Calculated properties

Q: What does DFT (PBEsol) give for CsRbCl2 [P4/mmm]?
A: The shear modulus (Hill average) is 10.86 GPa, the Young's modulus (Hill average) is 27.41 GPa, the elastic constant C11 is 40.67 GPa, the elastic constant C12 is 8.16 GPa and the elastic constant C13 is 8.60 GPa.

Task: estimate the PET-OMat-S+D3(BJ) (machine-learned potential) result for ordered In0.4Ga0.6As0.2P0.8 [#160].
Answer: shear modulus (Hill average) 36.25 GPa, Young's modulus (Hill average) 92.65 GPa, elastic constant C11 120.5 GPa, elastic constant C12 42.94 GPa, elastic constant C13 39.00 GPa and elastic constant C33 143.6 GPa